- YCu4Al [F-43m]: GGA-PBEsol (remark: doubtful) λ 0.097, electronic mean free path at T = 300 K 23.62 nm
- IrPdMg2 [Fm-3m]: r²SCAN λ 0.125, electronic mean free path at T = 300 K 33.44 nm
- Ta2WRu [Fm-3m]: GGA-PBEsol (remark: doubtful: two programs disagree under PBEsol) λ 0.128
- TiIrAuCu [Pmmm], with the lattice vectors of TiIrRhCu: r²SCAN λ 0.338, electronic mean free path at T = 300 K 5.944 nm
- Cu3Ge (copper germanide) [Pm-3m]: GGA-PBEsol λ 0.319, electronic mean free path at T = 300 K 12.89 nm
- MoAgNi2 [Pmm2], on the lattice of MoRuNi2: GGA-PBEsol λ 0.907, electronic mean free path at T = 300 K 2.160 nm
- MgPtSn [F-43m]: r²SCAN λ 0.349, electronic mean free path at T = 300 K 14.24 nm
- PtAg2Cu [Cmmm], with the lattice vectors of PtPd2Cu: r²SCAN λ 0.125, electronic mean free path at T = 300 K 37.11 nm